FeNi6Al (P4/mmm) by r2SCAN → volume dependence of the magnetic moment, ∂ln m/∂ln V 0.54, bulk modulus −V(∂P/∂V) 206 GPa
NaSeO2 (P2/c) by r2SCAN with spin–orbit coupling → r2SCAN-calculated gap including spin-orbit effects 2.07 eV
Zr5Au4Al (P4/mmm) by r2SCAN → Fermi-level density of states 0.91 per eV per atom
Sr11(CN2)2N6 (P42/mnm) by r2SCAN → average Bader volume of Sr 20.1 Å3, average Bader volume of C 7.4 Å3, average Bader volume of N 22.2 Å3